Calculations on Ca2LaAg2Ga7 in R-3m (on the lattice of Ca2LaAg2Al7) with r²SCAN-L yield a DOS near E$_F$ (about ±0.4 eV) of 0.382 states/eV per atom.

Calculations on V$_3$Te$_2$Se$_2$ in #12 (spins alternating (010) planes) with r2SCAN meta-GGA yield a DOS near E$_F$ (about ±0.4 eV) of 0.530 states/eV per atom, a largest on-site spin moment of 2.165 Bohr magnetons and a total energy referenced to the ferromagnetically initialised calculation of 30.78 meV per V atom.

With r2SCAN meta-GGA, we obtain for PbGe$_8$C$_7$ in #156 a DOS near E$_F$ (about ±0.4 eV) of 0.199 states/eV per atom.

With DFT (PBEsol), we obtain for CaYCo in Cmcm (spins alternating (001) planes) a DOS near E$_F$ (about ±0.4 eV) of 1.247 states/eV per atom, a largest on-site spin moment of 0.000 Bohr magnetons and an energy relative to the ferromagnetically initialized state of -0.79 meV per Co atom.

Calculations on Fe$_5$Co$_5$PtNi in #44 (+1% biaxial strain in the (001) plane) with GAM yield a DOS near E$_F$ (about ±0.4 eV) of 0.696 states/eV per atom, a spin polarization near the Fermi level of -63.21 % and a largest on-site spin moment of 3.075 Bohr magnetons.

With v2-sregTM, we obtain for Ca$_8$Ni$_3$Pt in #6 a DOS near E$_F$ (about ±0.4 eV) of 0.765 states/eV per atom.

With HISS, we obtain for Nb10Pb7 in P-31m a DOS near E$_F$ (about ±0.4 eV) of 0.438 states/eV per atom.

With MGGAC, we obtain for SnPbSi$_4$CGe$_5$ in #146 a DOS near E$_F$ (about ±0.4 eV) of 0.068 states/eV per atom.